Simulation summary

Calculations on monoclinic O$_6$RuSr$_2$Tb (P2$_1$/c, #14) (T = 600 K) with r2SCAN yield a frequency below which heat is carried (50%) of 60 cm-1 and a frequency below which heat is carried (90%) of 184 cm-1.
Calculations on cubic BiDyPd (F-43m, #216) (T = 600 K) with r2SCAN yield a frequency below which heat is carried (50%) of 51 cm-1 and a frequency below which heat is carried (90%) of 106 cm-1.